Calculated properties

When the aqueous conversion of [Ti(C4H4O6)(H2O)4]⁺ (octahedral, doublet, ligand bound by 1 alcohol O and 1 carboxyl O, protonated at alcohol O and carboxyl O) to [Ti(C4H4O6)(H2O)5]⁺ (pentagonal bipyramidal, doublet, ligand bound by 1 alcohol O and 1 carboxyl O, protonated at alcohol O and carboxyl O) (balanced by liquid water; ligand, in any protonation state: L-tartrate) is calculated with LC-ωPBE-D3(BJ)/SMD//B3LYP-D4 with no outer waters (remark: not checked against measurements), the standard Gibbs free energy change at 25 °C is 30.9 kJ mol⁻¹.

We ran PBE0-D3(BJ)/SMD//B3LYP-D4 with no outer waters on the aqueous conversion of [Cd(C2H4NO2)(OH)(H2O)4] (octahedral, singlet, ligand bound by 1 amine N) to [Cd(C2H4NO2)(OH)(H2O)2] (trigonal bipyramidal, singlet, ligand bound by 1 amine N and 1 carboxyl O) (balanced by liquid water; ligand, in any protonation state: glycinate) (remark: not checked against measurements) and found that its standard Gibbs free energy change at 25 °C is -28.2 kJ mol⁻¹.